| Crystal | Symmetry | Case | Theory | Remark | Result |
|---|---|---|---|---|---|
| the Ca vacancy on Ca/Si-terminated CrB-type CaSi(001) | - | ideal cut | RPBE | the same calculation in r2SCAN missed its lab check on pure metals' adatoms; its lowest form is Si vacancy plus Si on Ca's site; a lower path may exist; this ideal face wouldn't be stable in equilibrium | hopping barrier across [100] 2.04 eV; migration barrier across [100] relative to the lowest metastable state on the path 1.51 eV |
| the reaction CHCHCHCHC* → CHCHCHC* + CH* on Al/Ir-terminated IrAl(110) | - | - | rev-vdW-DF2 | this method missed its lab check | activation energy (Ea) relative to the adsorbed reactant state 1.12 eV |
| Ag2 Al1 Li1 | Fm-3m | - | r²SCAN + spin-orbit coupling | not checked against measurements | squared Drude plasma energy 72.4 eV² |
| ordered Hf0.5Zr0.5O2 | Pc | magnesium at the hafnium position, polar orthorhombic phase, Hf and Zr in alternate (001) planes, charge -1, spin 1/2, about C1 symmetry, nucleus: Zr with 7 O at 2.01 to 2.28 Å, 2.28 Å from the atom with the most spin | DD-PBE0 on HSE06 geometries | the isotropic part is numerically unsure by about 3 MHz; the isotropic part lacks core polarization | isotropic hyperfine parameter a for zirconium-91 8.39 MHz |